Calculated properties

Within LDA, GeNaO (I4/mmm) is found to have a near-Fermi-level density of states (DOS, window half-width ≈ 0.2 eV) of 0.253 states/eV per atom.